Calculations on interstitial-type O defect near the boundary of non-crystalline Al2O3 on non-crystalline In3GaZn2O8 (7.3 Å into the amorphous In3GaZn2O8 from interface 2, bonded to 1 In + 1 O + 1 Zn at charge +2, bonded to 2 In + 2 Zn at charge -2, Fermi level at the VBM of amorphous In3GaZn2O8, against O2 molecules) with HISS (remark: one site in one model; not checked against measurements) yield a formation energy, charge state +1 of -1.09 eV, a formation energy, charge state 0 of 0.47 eV, a formation energy, charge state -1 of 3.03 eV and a formation energy, charge state -2 of 5.02 eV.
Calculations on a single Mn adatom on free-standing pristine graphene under 2% biaxial tensile strain with RPBE on r2SCAN+rVV10 geometries (remark: not checked against measurements; assumes that the spin changes freely) yield a permeation barrier across the sheet, referenced to the landing site of 7.23 eV.
Calculations on Pd-doped stepped Rh(211) (one dopant atom on the Rh site 0.7 Å below the surface) with BEEF-vdW on rescaled rev-vdW-DF2 geometries (remark: the same calculation in rev-vdW-DF2 missed its lab check on pure metals) yield a formation energy of substitutional Pd on the Rh site (referenced to the elemental solids) of -0.09 eV and an E_segr from a like site at 4.5 Å depth to this site (negative if exothermic) of -0.41 eV.
Calculations on the Cl-O pair (Cl_O–O_i) in sapphire (Al2O3) (charge 0, spin 1/2, about C1 symmetry, nucleus: O with 4 Al at 1.78 to 2.03 Å, 2.2 Å from the atom with the most spin) with r2SCAN on HSE06 geometries (remark: this charge is never the stable one; in a test radical the isotropic part was over 25% off the all-electron value) yield an a_iso(¹⁷O) of -26.1 MHz and an anisotropic ¹⁷O hyperfine coupling constant b (A∥ = a + 2b) of -6.69 MHz.
Calculations on a 3-atom Pd cluster on β-Si3N4(10-10) with 4.5 NH2 and 4.5 NH per nm² (lowest total energy among the structures sampled, no cluster-surface reaction) with r2SCAN+rVV10 (remark: this method missed its lab check; this method wrongly makes the bulk metal magnetic; the flat form isn't level) yield an energy per atom above the bulk-metal reference of 2.04 eV.
With RPBE//rev-vdW-DF2, we obtain for SiH2I2 on Si-terminated NiSi2(111) with 7.8 preadsorbed CO per nm² (surface cell area 1.15 nm²) (remark: the same calculation in rev-vdW-DF2 missed its lab check on clean surfaces; the surface itself rearranges; the layer rearranges into a lower form than its reference; the layer has a lower arrangement that the search missed; the layer is metastable) an E_ads (negative if bound) of 0.31 eV and an adsorption energy difference from the bare surface (positive if weaker) of 0.06 eV.
With rev-vdW-DF2//r2SCAN+rVV10, we obtain for the etch step (*O)3Si(NH2) + HF(g) + HF(g) → (*O)2SiF(NH2) + *OH + HF(g) (HF breaking the Si-O back bond, with a second HF as the proton's relay) on α-cristobalite SiO2(101) with 4.9 × 10¹⁴ NH2 cm⁻² (1.63 nm² surface cell) (remark: r2SCAN+rVV10 missed its lab check on barriers; a better way to the gas may need less; a higher saddle may lie on the way; the surface is metastable, as it has a lower form) a max(E_later − E_earlier) over all pairs of states on the reaction pathway, desorption included of 1.89 eV.
Calculations on aqueous [Rh(C3H2O4)(H2O)4]⁺ (octahedral, singlet, ligand bound by 2 carboxyl O; ligand, in any protonation state: malonate) with ωB97M-V/SMD//B3LYP-D4 with no outer waters yield an IAO partial charge of Rh of 1.39 e, a malonate group charge from IAO analysis of -1.26 e, a mean net charge per inner-sphere water molecule in the intrinsic atomic orbital basis of 0.22 e and an IAO charge on the most positive H of 0.451 e.
Calculations on an O atom (bonded to 2 In and 1 Ga; 2.81 Å from the defect) at an O vacancy holding two H (charge +2; as one H on metal and a hydroxyl; the missing O was bonded to 1 In, 2 Ga and 1 Zn; nearest metals Ga at 1.8 Å, Ga at 2.3 Å, In at 2.4 Å, Zn at 2.8 Å and Ga at 3.4 Å) in amorphous 2:3:1 indium-gallium-zinc oxide with r²SCAN (remark: such values missed their lab check; a learned potential made the glass) yield an oxygen-17 quadrupolar coupling C_Q of 3.71 MHz and a quadrupole asymmetry parameter η of 0.19.
Calculations on interstitial O next to interstitial O in HfO2 (space group Pca21) (charge +1, spin 1/2, about C1 symmetry, nucleus: O with 3 Hf at 2.06 to 2.18 Å, 3.36 Å from the atom with the most spin) with HSE06 (remark: this charge is never the stable one; the electron may be partly the host's own) yield an atomic p spin population ρ_p (PAW sphere) of 0.016 electrons.
With detailed balance with unit sticking on optB88-vdW//rev-vdW-DF2, we obtain for O2* on Al-terminated Ni2Al3(10-11) (remark: the same calculation in rev-vdW-DF2 missed its lab check on binding energies; some starts fell apart, so it may be short-lived) a log10 of the desorption rate constant in s⁻¹ at 200 °C of -26.9, a log10 of the desorption rate constant in s⁻¹ at 300 °C of -19.3 and a log10 of the desorption rate constant in s⁻¹ at 400 °C of -14.1.
With r2SCAN + Kubo-Greenwood on PBEsol geometries, we obtain for amorphous Ta48C12N40 (melt-quenched, atoms at rest) (remark: this method missed its lab check on glasses; the true value may be far higher, owing to localization; some light atoms bonded to each other; a learned potential made the glass) a ρ_0 of 313 μΩ-cm.
Calculations on random substitution of tantalum by rhodium in Ta (space group Im-3m, cubic) (N_defects/N_sites = 3.0/100, static ions, directional average) with LDA + Kubo-Greenwood on PBEsol geometries yield a residual electrical resistivity of 7.4 μΩ-cm and a ρ_res/c (c = defect concentration) of 2.5 μΩ cm per % of sites.
With r²SCAN, we obtain for the La-P pair (La_Hf–P_Si) in hafnon (HfSiO4) (ground-state configuration in each charge state) (remark: not checked against measurements) a minimum principal component of the elastic dipole tensor for q = 0 (positive = expansive) of 19.6 eV, a middle principal value of the elastic dipole tensor P_ij at q = 0 (positive = expands the crystal) of 24.4 eV and a largest principal value of the elastic dipole tensor in charge state 0 (positive for lattice expansion) of 24.7 eV.
Calculations on the reaction Cr* + 3 F* → Cr vacancy + CrF3(g) at a top Cr atom (originally bonded to 5 F) on CrF3(01-12) at its fivefold site (1.27 nm² surface cell) with rev-vdW-DF2//r2SCAN+rVV10 (remark: not checked against measurements; includes a rearrangement of the surface; its electronic state is in doubt) yield a desorption energy of the etching product of 4.70 eV.
With DD-PBE0 on HSE06 geometries, we obtain for a Nb substitutional on Ga (Nb_Ga) in wurtzite GaN (charge +1, spin 1/2, about C1 symmetry, nucleus: Ga with 4 N at 1.92 to 1.97 Å, 3.24 Å from the atom with the most spin) an e²qQ/h for ⁶⁹Ga of 13.2 MHz and a Voronoi spin population of the atom of 0.009 electrons.
Calculations on C on O's site with added H near the interface of amorphous HfO2 on amorphous InGaZnO4 (1.0 Å into the amorphous InGaZnO4 from interface 2) with HISS (remark: one site in one model; the passivant doesn't stay bonded at the defect; includes a wider rearrangement of the stack; not checked against measurements) yield a binding energy of H relative to a free H atom (positive if bound), charge state +4 before and after binding of 1.64 eV.
With PBEsol ΔSCF on r2SCAN+rVV10 geometries, we obtain for a Ti atom (in I2Ti; bonded to 2 I, and to 3 Si and 3 Ni of the surface) of reacted TiI4 (split into I2Ti (on Ni and Si), I (on Si) and I (on Ni)) on pristine NiSi(010) in the Pnma setting with b as the smallest lattice parameter (0.89 nm⁻² coverage) (remark: its lab check passed, but had no case like this; the thin slab distorts; the surface is metastable, as it has a lower form; its calibration, in a metal, may not carry over; other products may be lower; less sure for a transition metal in a compound) an E_B(Ti 2p3/2) (E_F = 0, calibrated to one experimental line) of 454.15 eV.
With PBEsol, we obtain for the band of the rock of CH3 bonded to C (mixed with the rock of CH2 bonded to two C; twist of CH2 bonded to two C; one mode per cell) at the reacting site after the step Si-H* + Ru(EtCp)(dmpd) → Si-Ru(EtCp)* + Hdmpd (dmpd = 2,4-dimethylpentadienyl) on Si(100)-(2×1)-H phase with all dimers doubly occupied as H–Si–Si–H (cell area 1.2 nm²) (remark: the product may have lower forms) a harmonic vibrational wavenumber ν̃ of 1040 cm^-1.
Calculations on an ordered monolayer of the alkyne C20H38 (R-C≡CH → RCC* + ½ H2, R = octadecyl) on bare Ir(111) surface (molecular coverage 4.49 nm⁻², 2 per periodic cell) with r2SCAN+rVV10 on rev-vdW-DF2 geometries (remark: not checked against measurements; a thicker slab probably binds a little more strongly) yield an energy change per molecule on reaction of the gas with the uncoated surface (negative if energy is released) of -3.34 eV.
Calculations on out-diffusion of O at the tetragonal MoSi2(110) surface terminated by both Mo and Si (adsorbed oxygen at 5.6 atoms per nm² (3 per cell), only the most loosely bound atom below the surface, moving from its most favorable site between 2.15 and 4.3 Å deep to the most favorable one at most 2.15 Å deep) with BEEF-vdW + harmonic transition-state theory on rescaled rev-vdW-DF2 geometries and vibrations (remark: not checked against measurements) yield a log₁₀ k (T = 200 °C, k in s⁻¹) of 4.9, a log₁₀ k (T = 300 °C, k in s⁻¹) of 6.4 and a log₁₀ k (T = 400 °C, k in s⁻¹) of 7.4.
Calculations on β-Ga2O3 (C2/m) containing Tl_Ga defects at 6.3×10²⁰ cm⁻³ (1.67% of all Ga sites) (periodically repeated neutral dopants, site with 6 O neighbors and point symmetry m, r2SCAN lattice constants of the pristine host, no SOC) with r²SCAN (remark: not checked against measurements; another form is close in energy, and other methods may prefer it) yield a theoretical lowest unoccupied minus highest occupied band energy in the doped supercell over the k-point set of 2.883 eV.
With r2SCAN+rVV10, we obtain for a shorted metal-ferroelectric-metal structure of Pca2_1 Hf0.5Zr0.5O2(001) with O-terminated RuO2(100) as top and bottom electrodes (8 cation planes thick, ordered alloy, rutile RuO2 strained to fit the film, abrupt single-domain model, polarization counted from cubic fluorite, with 1/2 O added for each outermost cation at its top interface, polarized away from the top interface) (remark: not checked against measurements; sensitive to spin; the film became distorted at an interface; sensitive to spin in the reference capacitor; the reference film became distorted at an interface) an electron barrier shift ΔΦ_e at the upper interface (nonstoichiometric minus stoichiometric) of 0.39 eV.
With LDA, we obtain for polar orthorhombic Hf0.25Zr0.75O2 (space group 29) with a cation-site Si fraction of 6.25% (fully relaxed, single Zr23Hf7Si2O64 SQS) (remark: a more distorted form of the stress-free polar phase is lower) a mean strain-clamped static permittivity, electronic plus ionic of 27.4, an ε_11^S (static, a = long axis) of 20.2, a static dielectric tensor component ε_22 at constant strain of 30.1 and a clamped static relative permittivity along the polar axis c of 32.0.
With r2SCAN+rVV10, we obtain for originally adsorbate-free amorphous InGaZnO4 following an uptake of 12.0 HBr per nm² (1.16 nm² surface cell) (remark: a rebuilt layer, which a real surface needn't reach; from a provisional projection; one patch of a glass that a learned potential made) an ICOHP_avg,before of retained Zn–O back bonds for surface Zn that ends up bonded to 1 added Br of -2.26 eV and an average Zn-O back-bond ICOHP after surface modification (unbroken bonds, surface Zn with 1 added Br) of -1.13 eV.
Calculations on V_O defect in amorphous In-Ga-Zn oxide, In/Ga/Zn = 3/2/1 (realization no. 6 of the 174-atom cell) with HSE06 (remark: a learned potential made the glass; not checked against measurements; corrected for the glass's own relaxation) yield a percolation barrier for migration, referenced to the deepest site, charge +2 of 1.76 eV.
Calculations on an ordered monolayer of the carboxylic acid C12H24O3 (R-COOH → RCOO* + ½ H2, R = 11-hydroxyundecyl) on bare Ag(111) surface (molecular coverage 4.63 nm⁻², 1 per periodic cell) with BEEF-vdW on rev-vdW-DF2 geometries (remark: not checked against measurements) yield an energy change per molecule on reaction of the gas with the uncoated surface (negative if energy is released) of -0.72 eV and a bare-surface work function Φ_0 of 4.65 eV.
Calculations on a shorted capacitor of wurtzite Al0.67Sc0.33N (0001) on Pt(111) and under Zr-ended ZrN(111) (8 cation planes thick, ordered alloy with zigzag chains of the rarer cation, fcc Pt and rock-salt ZrN strained to fit the film, abrupt single-domain model, polarized toward the top interface) with r2SCAN+rVV10 (remark: not checked against measurements) yield a normal component of the electric field within the film (negative if directed against the polarisation) of -7.4 MV/cm.
Calculations on CH3CH(CH3)OH on acac-precovered Mo(110) (2.3 acac/nm²) (1.75 nm² cell, acac: acetylacetonate) with RPBE//rev-vdW-DF2 (remark: the same calculation in rev-vdW-DF2 missed its lab check on clean surfaces; the layer has a lower arrangement that the search missed; the clean surface's cell may differ in width) yield an adsorption energy difference from the bare surface (positive if weaker) of 0.97 eV.
Calculations on platinum at the coincidence-lattice interface of copper (111) with the nitrogen-terminated (0001) face of WC-type TaN (areal solute density 1/0.66 nm⁻², commensurate 4:3 surface cells, θ = 30°, ε(TaN) = -0.6%, -0.6%) with r²SCAN (remark: this method missed its lab check; an idealized interface, with no sites tried inside the TaN; the fracture surfaces are metastable; the host has moments that may be an artifact) yield a Rice-Wang change in work of separation per solute atom, solute on the TaN fracture surface (negative if embrittling) of 2.09 eV and an areal change in work of separation caused by the solute (negative if embrittling), solute on the TaN fracture surface of 0.50 J/m2.
Calculations on the gas-phase reaction of WCl6 with Al(N(CH3)2)3 giving W(N(CH3)2)Cl5 and Al(N(CH3)2)2Cl by ligand exchange with transition-state theory with Eckart tunneling on ωB97M-V//ωB97X-D3(BJ) (ωB97X-V for some structures) (remark: not checked against measurements) yield a common logarithm of the limiting high-pressure reaction probability per collision at 100 °C of -7.0, a common logarithm of the limiting high-pressure reaction probability per collision at 200 °C of -6.7, a common logarithm of the limiting high-pressure reaction probability per collision at 300 °C of -6.5 and a common logarithm of the limiting high-pressure reaction probability per collision at 400 °C of -6.3.
Calculations on a Li substitutional on Si (Li_Si) in Ni2Si (space group Pnma, orthorhombic) (Δμ_i ≤ 0 and vacancy E_f ≥ 0 as the only bounds on the rich limits, no limits from other compounds) with RPBE on r2SCAN geometries (remark: not checked against measurements) yield a Li impurity formation energy in the Ni-rich limit, referenced to bulk Li of -0.75 eV and a Li impurity formation energy in the Si-rich limit, referenced to bulk Li of 0.80 eV.